{"formula": "MgP4O11", "sg": "P2_1/c, No. 14", "case": "negative charge carriers (e⁻)", "xc": "HSE06 + SOC", "(S²σ/τ)_max at T = 300 K [×10¹⁰ W/(m K² s)]": 3.1, "(S²σ/τ)_max at T = 600 K [×10¹⁰ W/(m K² s)]": 8.5, "(S²σ/τ)_max at T = 900 K [×10¹⁰ W/(m K² s)]": 14}
{"formula": "Ba3CoN2F", "sg": "P4/mmm", "xc": "r2SCAN + SOC", "MAE/V [MJ/m³]": -0.024, "magnetocrystalline anisotropy energy [meV per magnetic atom]": -0.022}
{"formula": "HfAu6Zn", "sg": "C2/m, No. 12", "xc": "DFT (r2SCAN)", "EFG asymmetry parameter η at the Hf site": 0.56, "highest-frequency Hf NQR line [MHz]": 71.6}
{"formula": "Tl3BSe3", "sg": "P2_1/m, No. 11", "case": "V_B defect", "xc": "hybrid DFT (HSE06)", "trap level Et − Ev (-/3-) [eV]": 0.72, "trap depth Ec − Et (-/3-) [eV]": 0.51}
{"formula": "stannite Cu2ZnSnSe4", "xc": "HSE06 + SOC", "intrinsic a-axis thermopower at 300 K [uV/K]": -698, "intrinsic a-axis thermopower at 600 K [uV/K]": -338, "intrinsic a-axis thermopower at 900 K [uV/K]": -218, "intrinsic c-axis thermopower at 300 K [uV/K]": -723, "intrinsic c-axis thermopower at 600 K [uV/K]": -345, "intrinsic c-axis thermopower at 900 K [uV/K]": -212}
{"formula": "AuSbAs2", "sg": "R3m, No. 160", "xc": "DFT (r2SCAN)", "EFG Vzz (Au) [×10²¹ V/m²]": -3.56, "EFG asymmetry parameter η at the Au site": 0.00, "magnitude of the Au quadrupole coupling constant [MHz]": 47.1, "highest-frequency Au NQR line [MHz]": 23.5}
{"formula": "Ca3Ag2Au", "sg": "Cmmm, No. 65", "xc": "DFT (r2SCAN)", "EFG Vzz (Au) [×10²¹ V/m²]": 2.37, "EFG asymmetry parameter η at the Au site": 0.85, "magnitude of the Au quadrupole coupling constant [MHz]": 31.4, "highest-frequency Au NQR line [MHz]": 17.5}
{"formula": "IrAgIn4", "sg": "I4/mcm", "case": "193Ir Mössbauer spectrum", "xc": "DFT (r2SCAN)", "Mössbauer quadrupole splitting of iridium [mm/s]": 0.46, "EFG Vzz (Ir) [×10²¹ V/m²]": 2.99, "EFG asymmetry parameter η at the Ir site": 0.00}
{"formula": "Mg16PtZn12", "sg": "Cm, No. 8", "xc": "DFT (r2SCAN)", "EFG Vzz (Pt) [×10²¹ V/m²]": 13.5, "EFG asymmetry parameter η at the Pt site": 0.53}
{"formula": "Bi3InSe6", "sg": "R3m, No. 160", "xc": "HSE06 + SOC", "intrinsic σ/τ along c at 300 K [×10¹⁸ per Ω m s]": 0.0017, "intrinsic σ/τ along c at 600 K [×10¹⁸ per Ω m s]": 0.047, "intrinsic σ/τ along c at 900 K [×10¹⁸ per Ω m s]": 0.14}
{"formula": "Ca5Si2P", "sg": "I4/mcm, No. 140", "xc": "DFT (r2SCAN)", "E_f [eV per atom]": -0.77}
{"formula": "BaLa2O4", "sg": "Fd-3m, No. 227", "case": "Ba_La defect, growth conditions most conducive to defect formation", "xc": "r2SCAN with HSE06 band edges", "remark": "further charges may be stable", "charge-state 0 formation energy (EF at the VB maximum) [eV]": 1.36, "charge-state -1 formation energy (EF at the VB maximum) [eV]": 2.19}
{"formula": "MnIrSe4", "sg": "P2/m, No. 10", "xc": "r2SCAN+rVV10", "magnitude of the Ir quadrupole coupling constant [MHz]": 186, "highest-frequency Ir NQR line [MHz]": 94.9}
{"formula": "CsCrP2S7", "sg": "C2, No. 5", "case": "absolute temperature 600 K", "xc": "DFT (r2SCAN)", "lattice thermal conductivity along the a axis within a single 100 nm grain [W/mK]": 0.90, "lattice contribution to the thermal conductivity along b within one grain of size 100 nm [W/mK]": 0.49, "lattice contribution to the thermal conductivity along c within one grain of size 100 nm [W/mK]": 0.16}
{"formula": "LaIrPtAl2", "sg": "P4/nmm, No. 129", "xc": "DFT (r2SCAN)", "magnitude of the Ir quadrupole coupling constant [MHz]": 547, "highest-frequency Ir NQR line [MHz]": 274, "EFG Vzz (Pt) [×10²¹ V/m²]": -5.54, "EFG asymmetry parameter η at the Pt site": 0.00}
{"formula": "Sr3GaN3", "sg": "P6_3/m, No. 176", "case": "O_N defect, growth conditions most conducive to defect formation", "xc": "r2SCAN with HSE06 band edges", "remark": "further charges may be stable", "charge-state +1 formation energy (EF at the VB maximum) [eV]": -0.61}